compound	space group	functional	density of states within about 0.4 eV of the Fermi level [states/eV per atom]
Si2GeC	No. 115	PW91	0.190